DFT results

hydroxyl-covered monoclinic HfO2(-111) with OH densities of 2.3 nm⁻² (terminal) and 2.3 nm⁻² (bridging), C atom (bonded to 2 H, N and C; one of 8 alike) of intact adsorbed Hf(NEt2)4, coverage 0.57 per nm² by r²SCAN on r²SCAN+rVV10 geometries (remark: at best metastable, as a reacted form is lower) => atoms-in-molecules (AIM) charge on C in the ground state 0.44 e, net Bader charge of the core-ionized carbon atom, core-hole charge included -0.70 e, adsorbate's uptake of Bader electrons in response to core ionisation (overstates the charge transfer) 0.12, initial-state ΔBE(C 1s) range across like atoms (max − min) 0.89 eV
hydroxylated (001) face of anatase-phase TiO2 bearing 4.7 terminal OH groups per square nanometer, C atom (bonded to 2 H and 2 C) of intact adsorbed Si(nPr)Cl3, coverage 0.78 per nm² by r²SCAN on r²SCAN+rVV10 geometries (remark: the real surface's full reconstruction is left out) => atoms-in-molecules (AIM) charge on C in the ground state 0.10 e, net Bader charge of the core-ionized carbon atom, core-hole charge included -1.05 e, adsorbate's uptake of Bader electrons in response to core ionisation (overstates the charge transfer) 0.11
hydroxylated m-ZrO2(-111) at a bridging OH coverage of 4.5 nm⁻², C atom (bonded to 3 H and Al; C-Al 1.98 Å) of intact adsorbed AlMe2(OiPr), coverage 0.75 per nm² by r²SCAN on r²SCAN+rVV10 geometries (remark: a bond of the surface opens) => atoms-in-molecules (AIM) charge on C in the ground state -0.64 e, net Bader charge of the core-ionized carbon atom, core-hole charge included -1.33 e, adsorbate's uptake of Bader electrons in response to core ionisation (overstates the charge transfer) 0.11
adsorbate-free Cu (111) facet, C atom (in C10H14CuO4; bonded to H and 2 C, and to Cu of the surface) of the adsorbed product of the step Cu(acac)2 → Cu(acac)* + acac*, coverage 1.14 per nm² by r²SCAN on r²SCAN+rVV10 geometries (remark: the product may have lower forms) => atoms-in-molecules (AIM) charge on C in the ground state -0.15 e, net Bader charge of the core-ionized carbon atom, core-hole charge included -1.23 e, adsorbate's uptake of Bader electrons in response to core ionisation (overstates the charge transfer) 0.65
bare hexagonal La2O3(0001), C atom (in C5H7O2; bonded to O and 2 C; one of 2 alike) of reacted acetylacetone (enol) (split into C5H7O2 (on La) and H (on O)), coverage 0.83 per nm² by r²SCAN on r²SCAN+rVV10 geometries (remark: other products may be lower) => atoms-in-molecules (AIM) charge on C in the ground state 0.78 e
low-cristobalite SiO2 (101) facet terminated by single silanols at 4.9/nm², C atom (in C6H18ClInSbSi2; bonded to 3 H and Si; one of 6 alike) of the adsorbed product of the step O-InCl2* + Sb(SiMe3)3 → O-InCl(Sb(SiMe3)2)* + SiMe3Cl (earlier: InCl3 monomer binds at O-H and loses Cl as HCl), coverage 0.61 per nm² by r²SCAN on r²SCAN+rVV10 geometries (remark: the product may have lower forms) => atoms-in-molecules (AIM) charge on C in the ground state -0.76 e, initial-state ΔBE(C 1s) range across like atoms (max − min) 0.44 eV
4H-silicon carbide, C-on-Si antisite next to substitutional F on the C site, 4H polytype, charge -1, on the C site with 4 Si at 1.88 to 1.90 Å and the Si site with 4 C at 1.89 to 1.90 Å by r2SCAN meta-GGA => Bader effective charge of an individual C atom at a distance of 1.3 Å from the defect center -0.28 e, Bader effective charge of an individual C atom at a distance of 1.7 Å from the defect center -2.03 e, average net Bader charge of 2 carbon atoms at a distance of 2.1 Å from the defect centre -2.06 e, Bader charge of one Si atom 2.7 Å from the defect center (lower value of the 2 types at that distance) 2.68 e, partial charge q from Bader analysis of one Si atom 2.7 Å away from the defect center, the higher in signed value of 2 types there 2.85 e, Bader effective charge of an individual Si atom at a distance of 2.8 Å from the defect center 2.68 e